DFT results

beta-gallium sesquioxide, C_O-N_O associate, most stable configuration of each charge state / DFT (r2SCAN) (remark: not checked against measurements) / relaxation volume of the defect with charge -1, electron chemical potential at the VBM 6.2 Å3 / relaxation volume (charge state -1, electron reservoir at the CBM) -1.0 Å3 / slope of defect formation energy vs. (001) biaxial tensile strain, charge state -1, Fermi level at VBM -258 meV/% / ∂E_form/∂ε for [100] uniaxial loading with free lateral relaxation, tensile strain positive, charge -1, Fermi energy at the VBM -84 meV/%
carbon in Fd-3m, cubic, point defect F_C, most stable configuration of each charge state / DFT (r2SCAN) / relaxation volume of the defect with charge -1, electron chemical potential at the VBM 7.3 Å3 / relaxation volume (charge state -1, electron reservoir at the CBM) 6.5 Å3 / slope of defect formation energy vs. (001) biaxial tensile strain, charge state -1, Fermi level at VBM -368 meV/% / dE_f/dε for uniaxial stress ∥ [110] (ε > 0 in tension, q = -1, EF = E_VBM, min. over orientations) -230 meV/% / max. dE_f/dε over orientations (uniaxial stress ∥ [110], tensile ε > 0, q = -1, EF = E_VBM) -133 meV/%